According to PET-OMat-S+D3(BJ) (machine-learned potential), Mg2CdI6 (C2/m, #12) has a Hill shear modulus of 9.58 GPa, an E_Hill of 24.31 GPa and a Voigt-Reuss-Hill Poisson ratio ν_VRH of 0.268.
According to GGA-PBEsol, Na2SrBr4 (C2/m, #12) (remark: doubtful) has a directionally averaged hole effective mass (harmonic mean) of 2.643 m₀.
At the HSE level, Sr2BiCl2 (I4/mmm, #139) (remark: without LO-TO splitting) shows a maximum zone-center phonon frequency (no LO-TO splitting) of 247 cm^-1.
According to PBEsol+D3(BJ), Cs2KRbO4Cl2 (Cm, #8) (remark: doubtful: it includes the strain energy of another functional's geometry) has a ΔE_f of -1.4 eV atom⁻¹.
At the GGA-PBEsol level, CsYSTe (R3m, #160) shows a θ_D^el of 219.9 K.
According to HSE, PdNi2Al (P4/mmm, #123) (uniaxial strain ∥ [001]: -1.5%, transverse dimensions constant) has a calculated band gap of 0.0 eV.
At the HSE level, Ru5Ge2Si3 (P4/mmm, #123) shows a density of electronic states g(E) within roughly 0.2 eV on either side of the Fermi level of 0.094 states/eV per atom.
According to r²SCAN, SrAl2Ge2O8 (P-3, #147) has an a-axis lattice constant of 5.314 Å, a cell length c of 7.766 Å, a ρ of 3.627 g cm⁻³ and a mean nearest-neighbour distance of 1.796 Å.